First-principles data

Task: estimate the r2SCAN molecular dynamics result for one impact of a neutral 25 eV Ar atom on initially bare monoclinic HfO2(-111), after adding 10.7 HCl per nm² (incident along the normal, on a line that passes 1.65 Å from Cl 1.4 Å below the top and 0.67 Å from H 4.0 Å below the top, slab at 0 K) (remark: the total energy wasn't well conserved; one trajectory, not a mean).
Answer: highest single-atom oxygen recoil energy in the target 7.56 eV, highest single-atom hafnium recoil energy in the target 1.41 eV, highest single-atom hydrogen recoil energy in the target 1.08 eV and highest single-atom chlorine recoil energy in the target 2.44 eV

Task: estimate the r²SCAN result for an In atom (neighbours O at 2.07, 2.22, 2.24 and 2.29 Å; H at 1.78 Å; nearest metal In at 3.29 Å; 1.78 Å from the defect) at an O vacancy holding two H (charge +2; as one H on metal and a hydroxyl; the missing O was bonded to 3 In and 1 Zn; nearest metals In at 2.0 Å, Zn at 2.3 Å, In at 2.4 Å, In at 2.8 Å and Zn at 2.8 Å) in a-InGaZnO (In:Ga:Zn = 2:1:3) (remark: such values missed their lab check, which had only other elements; a learned potential made the glass).
Answer: C_Q(¹¹⁵In) -447 MHz and EFG asymmetry parameter η 0.42

Q: What does PBEsol on HSE06 geometries give for the Be_i defect in diamond cubic Si (charge +1, spin 1/2, about D3d symmetry, nucleus: Si with 4 Si at 2.35 to 2.36 Å, 5.92 Å from the atom with the most spin, mean of 2 alike)?
A: The spin density integrated over the atom's Voronoi cell is 0.008 electrons.

Task: estimate the LDA result for ZnO in the flat-layer P6_3/mmc-type hexagonal structure (planarity imposed), with Li on 4.17% and B on 4.17% of cation sites (zero stress, one Zn44Li2B2O48 special quasirandom structure (SQS)) (remark: not checked against measurements).
Answer: lattice parameter a 3.312 Å and lattice constant c 4.510 Å